Computed values

- Y2Rh4ZnGe3 (P-4m2): r2SCAN ε2 at 3 eV excluding the intraband (Drude) term 10, ε2 at 5 eV excluding the intraband (Drude) term 6.9
- CsRbFe2Br8 (P-1): HSE06 size of the largest magnetic moment inside any iron atomic sphere 3.93 μB, size of the largest magnetic moment inside any bromine atomic sphere 0.14 μB
- monoclinic In1 Np1 S6 Sr2 (P2_1/c): r2SCAN+rVV10 In 5s PDOS per atom integrated over occupied states 0.9, occupied In 5s band center relative to the valence band maximum -6.62 eV, In 5p PDOS per atom integrated over occupied states 1.6, Np 6d PDOS per atom integrated over occupied states 2.7, Np 5f PDOS per atom integrated over occupied states 3.9, occupied Np 5f band center relative to the valence band maximum -1.13 eV
- monoclinic C2 Lu1 O6 Tl1 (C2/c): r2SCAN me* at 12° from the ab-plane normal 1.1 m_0, me*[010] 1.1 m_0, effective mass mn* for electrons 12° away from the a axis 1.6 m_0
- tetragonal Np1 P2 S6 (P4_2/m): HSE06 computed minimum direct energy gap 1.81 eV
- orthorhombic Dy1 Fe5 P3 (Pnma): r2SCAN PDOS(EF) of dysprosium 5d orbitals per eV per atom of Dy 0.28, PDOS(EF) of iron 3d orbitals per eV per atom of Fe 0.63, PDOS(EF) of phosphorus 3p orbitals per eV per atom of P 0.15
- tetragonal Mn1 Ni1 Si2 Zr1 (I-4m2): r2SCAN (remark: metallic, and in good metals electrons carry most of the heat) ratio of bulk to shear moduli (K/G) 1.86, longitudinal wave velocity 6.42 km s⁻¹, speed of sound (transverse waves) 3.59 km s⁻¹, vm 4.00 km s⁻¹, TD 491 K, minimum lattice thermal conductivity 1.3 W m⁻¹ K⁻¹
- hexagonal Ga1 Hf1 N2 Ta2 (P6_3/mmc): r2SCAN volume-normalised absorption cross-section of a small spherical particle in water over 400–700 nm 11 μm²/μm³, volume-normalised absorption cross-section of a small spherical particle in water over 700–1350 nm 4.9 μm²/μm³
- tetragonal Ag1 Ni1 Pd1 (P4/nmm): r2SCAN (remark: metallic, and in good metals electrons carry most of the heat) ratio of bulk to shear moduli (K/G) 3.21, longitudinal wave velocity 4.49 km s⁻¹, speed of sound (transverse waves) 2.11 km s⁻¹, vm 2.37 km s⁻¹, TD 291 K, minimum lattice thermal conductivity 0.82 W m⁻¹ K⁻¹
- Na2Pb(SeO4)2 (R-3m): r2SCAN energy above hull (E_hull) 22 meV/atom, cohesive energy per atom 3.78 eV per atom, density 5.04 g cm⁻³, heat of formation with spin-orbit effects included -1.231 eV per atom
- SrBi2OsO8 (Cmmm): r2SCAN shifted to the HSE06 gap+SOC RI (long-wavelength limit) 3.76, ε∞ 14.2, index of refraction n for 589 nm light 2.00, birefringence Δn at long wavelengths 1.727, birefringence (λ = 589 nm) 1.841, lowest photon energy with direct absorption coefficient α_dir ≥ 1 μm⁻¹ 0.72 eV
- monoclinic Ag3 P11 (Cm): r2SCAN C46 0.6 GPa